compound & space group & method & result \\
\hline
orthorhombic Cu2SnS2Te & Imm2, #44 & SG4 & Voigt–Reuss–Hill shear modulus 23.50 GPa; VRH Young's modulus 63.26 GPa; VRH Poisson's ratio 0.346; polycrystalline P-wave velocity 4.248 km/s; transverse sound velocity v_t of the polycrystalline aggregate 2.060 km/s; Debye temperature (elastic) 246.4 K \\
ScTlTe3 & Cmc21 & r2SCAN+D3(BJ) & atomic volume 33.4 Å³ per atom \\